Simulation summary

## (0001)-oriented β-Si3N4 with surface concentrations of 6.0 × 10¹⁴ NH2/cm² and 6.0 × 10¹⁴ NH/cm², surface N atom (bonded to 2 H and Si, and to Al of the adsorbate; donating 2 H bonds to N; level with the adsorbate-free surface's top heavy atom) beside intact adsorbed AlMeCl2, coverage 0.67 per nm²
PBEsol ΔSCF on r²SCAN+rVV10 geometries results
remark: its lab check passed, but had no case like this
BE(N 1s) relative to E_vac of the surface prior to adsorption (single-line experimental calibration): 402.87 eV
EB(N 1s) − EB(substrate N 1s): 2.32 eV